Simulation summary

## GeSb2Te4 [R3m], +2.25% shear strain between [1-100] and [0001]
DFT-LDA results
ΔE vs. the undeformed cell: 0.990 meV per atom
shearing stress: 0.496 GPa

## Si3Se4 [C2/m], same cell size and shape as Ge3Se4
HSE06 hybrid DFT results
computed band gap: 0.00 eV

## NbHf2Ge2 [P4/mbm]
DFT-LDA results
electronic density of states near the Fermi level (within about 0.2 eV): 0.435 states/eV per atom

## CoPtSi4 [R-3m]
DFT (PBEsol) results
average volume per atom: 14.1 A^3/atom

## SO3 [P-421c]
r2SCAN+rVV10 results
electron band mass: 0.76 m0

## Rh2Cu7 [P-31m]
r2SCAN meta-GGA results
electronic density of states near the Fermi level (within about 0.2 eV): 0.442 states/eV per atom
shear modulus (VRH average): 72.36 GPa
polycrystalline Young's modulus (Hill): 192.3 GPa
elastic constant C11: 320.2 GPa
elastic constant C12: 137.7 GPa
elastic constant C13: 112.5 GPa

## PtSn2ZrSe8 [P2/m], pressurized to 3 GPa
r2SCAN+D3(BJ) results
computed smallest direct gap: 0.518 eV

## Hf4N3 [C2/m], -2% biaxial strain in the (001) plane
PET-OMAD-S (machine-learned potential) results
ΔE vs. the undeformed cell: 12.50 meV per atom
average in-plane stress (σ_xx + σ_yy)/2 (tensile > 0): -8.069 GPa

## GeSi12C [R3m]
r2SCAN meta-GGA results
heat of formation: 0.15 eV/atom

## Nb5Te2 [I4/mmm], +2% (001) biaxial strain
vdW-DF-cx results
electronic density of states near the Fermi level (within about 0.2 eV): 0.866 states/eV per atom

## Sn4AgAu [P4/mmm]
DFT (PBEsol) results
average volume per atom: 24.8 A^3/atom

## double perovskite IrCaSr2O6
DFT (PBEsol) results
remark: not the ground state
heat of formation: -2.21 eV/atom

## MgRuIn [Amm2], -3.6% biaxial strain in the (001) plane, other dimensions held
HSE06 hybrid DFT results
computed band gap: 0.00 eV

## CdSr2H6 [P-3m1]
DFT-LDA results
directionally averaged hole effective mass (harmonic mean): 0.344 m0
shear modulus (VRH average): 38.51 GPa
polycrystalline Young's modulus (Hill): 93.86 GPa
elastic constant C11: 105.2 GPa
elastic constant C12: 30.73 GPa

## MoLi2O4 [Fd-3m]
B3PW91 results
computed band gap: 5.88 eV

## Hf2NiSi2 [C2/m], +2.4% biaxial strain in the (001) plane
AM05 results
electronic density of states near the Fermi level (within about 0.2 eV): 0.475 states/eV per atom